DFT results

At the r²SCAN level, AgAuSe [C2/m, No. 12] shows an Ag-site Vzz of 7.32 ×10²¹ V/m², an Ag quadrupolar asymmetry parameter ηQ of 0.56, a Se-site Vzz of -11.6 ×10²¹ V/m² and a Se quadrupolar asymmetry parameter ηQ of 0.40.
At the r²SCAN level, BaScIO₆ [P312, No. 149] shows an O-site Vzz of 13.7 ×10²¹ V/m², an O quadrupolar asymmetry parameter ηQ of 0.07, an absolute value of eQV_zz/h at the oxygen nucleus of 8.47 MHz and a highest nuclear quadrupole resonance frequency of oxygen of 2.54 MHz.
At the r²SCAN level, RbAg(SO4)2 [P-1] shows a Rb-site Vzz of -2.74 ×10²¹ V/m², a Rb quadrupolar asymmetry parameter ηQ of 0.52, an absolute value of eQV_zz/h at the rubidium nucleus of 8.83 MHz, a highest nuclear quadrupole resonance frequency of rubidium of 4.61 MHz, an Ag-site Vzz of -4.87 ×10²¹ V/m² and an Ag quadrupolar asymmetry parameter ηQ of 0.04.
According to r2SCAN+rVV10, MnAs₄S₇ [C2/m, No. 12] has a Mn-site Vzz of -1.87 ×10²¹ V/m², a Mn quadrupolar asymmetry parameter ηQ of 0.29, an absolute value of eQV_zz/h at the manganese nucleus of 15.0 MHz and a highest nuclear quadrupole resonance frequency of manganese of 4.41 MHz.
According to r2SCAN+rVV10, Po3Br [P-1] has a Br-site Vzz of -6.87 ×10²¹ V/m², a Br quadrupolar asymmetry parameter ηQ of 0.34, an absolute value of eQV_zz/h at the bromine nucleus of 51.3 MHz and a highest nuclear quadrupole resonance frequency of bromine of 26.1 MHz.
According to r²SCAN, RhSF [P21/c] has a Rh-site Vzz of -2.88 ×10²¹ V/m², a Rh quadrupolar asymmetry parameter ηQ of 0.92, a S-site Vzz of -12.1 ×10²¹ V/m², a S quadrupolar asymmetry parameter ηQ of 0.25, an absolute value of eQV_zz/h at the sulfur nucleus of 20.4 MHz and a highest nuclear quadrupole resonance frequency of sulfur of 10.3 MHz.
According to r²SCAN, CuV₂Se₂S₂ [F4̄3m, No. 216] has a S-site Vzz of -0.14 ×10²¹ V/m², a S quadrupolar asymmetry parameter ηQ of 0.00, an absolute value of eQV_zz/h at the sulfur nucleus of 0.239 MHz and a highest nuclear quadrupole resonance frequency of sulfur of 0.119 MHz.
According to r2SCAN+rVV10, HfHTeBr [R3m, No. 160] has a Hf-site Vzz of 3.47 ×10²¹ V/m², a Hf quadrupolar asymmetry parameter ηQ of 0.00, an absolute value of eQV_zz/h at the hafnium nucleus of 283 MHz, a highest nuclear quadrupole resonance frequency of hafnium of 60.6 MHz, a H-site Vzz of -0.55 ×10²¹ V/m² and a H quadrupolar asymmetry parameter ηQ of 0.00.
According to r²SCAN, CsSb(SO₄)F₂ [Pna2₁, No. 33] has a Cs-site Vzz of 3.63 ×10²¹ V/m², a Cs quadrupolar asymmetry parameter ηQ of 0.43, an absolute value of eQV_zz/h at the cesium nucleus of 0.301 MHz, a highest nuclear quadrupole resonance frequency of cesium of 0.063 MHz, a Sb-site Vzz of -38.2 ×10²¹ V/m² and a Sb quadrupolar asymmetry parameter ηQ of 0.24.
At the r²SCAN level, Pd₂Ag₅ [C2/m, No. 12] shows a Pd-site Vzz of -0.55 ×10²¹ V/m², a Pd quadrupolar asymmetry parameter ηQ of 0.83, an absolute value of eQV_zz/h at the palladium nucleus of 8.81 MHz and a highest nuclear quadrupole resonance frequency of palladium of 2.40 MHz.
According to r²SCAN, ZrFeAl [Imma, No. 74] has a Zr-site Vzz of 1.63 ×10²¹ V/m², a Zr quadrupolar asymmetry parameter ηQ of 0.98, an absolute value of eQV_zz/h at the zirconium nucleus of 6.95 MHz, a highest nuclear quadrupole resonance frequency of zirconium of 1.84 MHz, a Fe-site Vzz of -2.19 ×10²¹ V/m² and a Fe quadrupolar asymmetry parameter ηQ of 0.11.
According to r2SCAN+U+rVV10, TlMnVCl₆ [C2, No. 5] has a Tl-site Vzz of -5.13 ×10²¹ V/m², a Tl quadrupolar asymmetry parameter ηQ of 0.18, a Mn-site Vzz of 0.64 ×10²¹ V/m², a Mn quadrupolar asymmetry parameter ηQ of 0.77, an absolute value of eQV_zz/h at the manganese nucleus of 5.10 MHz and a highest nuclear quadrupole resonance frequency of manganese of 1.40 MHz.